Computed values

r2SCAN, against HSE06's band edges predicts that hydrogen at an interstitial site (H$_\text{i}$) in Cu$_{2}$BeGeS$_{4}$ (I-42m, tetragonal) has a donor ionization energy ΔE$_{D}$ from the conduction band edge of 0.60 eV, an acceptor level above the VBM of 0.93 eV, an energy separation between the deepest defect level and the nearest band edge of 0.60 eV and a formation energy of H_i⁺ at the VBM relative to H$_{2}$ gas of 1.18 eV.